First-principles data

At the GGA-PBE level, ordered Ta₀.₅Nb₀.₅C [Fd3̄m, cubic] shows a formation enthalpy of -0.64 eV/atom.